F on O's site next to Nb on Hf's site in monoclinic HfO2 (P21/c) (charge 0, spin 1, on the O site with 3 Hf at a mean 2.08 Å, about C1 symmetry, nucleus: Hf with 7 O at 2.02 to 2.26 Å, 3.92 Å from the atom with the most spin) was studied in HSE06 (remark: hardly checked against measurements for such a metal; the isotropic part lacks core polarization), where its ¹⁷⁷Hf isotropic hyperfine parameter a_iso equals 3.63 MHz and its axial part (A∥ − A_iso)/2 of the ¹⁷⁷Hf hyperfine tensor equals -0.22 MHz.